Calculated properties

Cu3AsS4 [P-43m], Ta substituting for As, 1 in 4 | r2SCAN (remark: doubtful: the average over energy may be far from the value at the Fermi level itself, and can even change the other way) | density of states within about 0.4 eV of the Fermi energy 0.337 states/eV per atom
alpha-NbPd3 | MS-B86bl | density of states within about 0.4 eV of the Fermi energy 0.479 states/eV per atom